First-principles data

With PBEsol, we obtain for La_i migration in calcium difluoride (Fm-3m) (path: the lowest for long-range travel, charge +3) (remark: not checked against measurements) an E_mig of 2.96 eV, a migration volume (positive if pressure raises the barrier) of 16.9 Å3, a dE_m/dε for in-plane biaxial strain, (001) plane (ε > 0 in tension, min. over orientations) of -180 meV/%, a highest slope of migration energy vs. tensile biaxial strain in the (001) plane among hop orientations of -105 meV/%, a (∂Em/∂ε)_min over orientations, uniaxial stress along [110], tension positive of -55 meV/% and a max. dE_m/dε over orientations (uniaxial stress ∥ [110], tensile ε > 0) of -12 meV/%.
Calculations on diffusion of the pair of substitutional Cu and a vacancy on Rh sites in bulk CsCl-type RhAl with PBEsol (remark: not checked against measurements) yield an E_mig of 3.48 eV.
With RPBE, we obtain for diffusion of the pair of substitutional B and a vacancy on Si sites along the (131) twin boundary in C54 TiSi2 (a < b < c) (remark: not checked against measurements) a migration activation energy Ea,m parallel to [10-1] of 1.48 eV, an in-plane diffusion barrier ⊥ [10-1] of 1.55 eV, a lowest-direction migration energy relative to bulk of 0.61 eV and a migration barrier in the easiest direction minus the bulk's, plus the segregation energy of -0.95 eV.
With RPBE on r²SCAN geometries, we obtain for vacancy-mediated Ge diffusion in iridium monosilicide (Pnma) (Si-substitutional, in a pair with V_Si, axes chosen so that c > a > b) (remark: not checked against measurements; activation energies built on it missed their lab check) an energy barrier for migration parallel to [010] of 1.25 eV, an upper bound on the 3D migration barrier of 1.85 eV and an E_saddle,max (solute hops) − E_min (solute–vacancy pair) of 0.98 eV.
Calculations on vacancy-mediated K diffusion in ruthenium monoaluminide (Pm-3m) (substitutional on the Al site, paired with V_Al) with optB86b-vdW on r²SCAN geometries (remark: not checked against measurements; a structure wasn't relaxed in its final electronic state; a lower path may be missing; activation energies built on it missed their lab check) yield a 3D migration barrier of 3.25 eV and an E_saddle,max (solute hops) − E_min (solute–vacancy pair) of 3.25 eV.
With r2SCAN, we obtain for diffusion of F interstitials along the Σ3 (111) symmetric tilt boundary with [1-10] tilt axis in CsCl-type IrAl (remark: not checked against measurements; some host atoms leave their sites in the lowest form) a migration activation energy Ea,m parallel to [1-10] of 1.08 eV, a migration activation energy Ea,m parallel to [11-2] of 1.08 eV, a lowest-direction migration energy relative to bulk of 0.58 eV and a migration barrier in the easiest direction minus the bulk's, plus the segregation energy of -3.21 eV.
With r2SCAN, we obtain for Cl migration by the vacancy mechanism in alpha-quartz GeO2 (P3121) (path: the lowest for long-range travel along one line, on O's site, paired with a vacancy of O, charge +3) (remark: the pair may not be bound; not checked against measurements) an E_mig of 2.32 eV.
With RPBE on r²SCAN geometries, we obtain for interstitial vanadium diffusion in tantalum(III) nitride (P-6m2) (remark: not checked against measurements) an activation energy for migration within the (001) plane of 2.66 eV, a 3D migration barrier of 3.16 eV and a transition-state solution energy of V, highest saddle, vs. elemental bulk V of 11.81 eV.